With ωB97M-V/SMD//B3LYP-D4 with no outer waters, we obtain for aqueous [Mn(OH)4]²⁻ (tetrahedral, sextet) a Wiberg bond order from Mn to hydroxide of 0.28.